Computed values

[DFT (r2SCAN)] Fe-Co-Rh compound Fe4CoRh (No. 12): volume = 12.2 Å³ per atom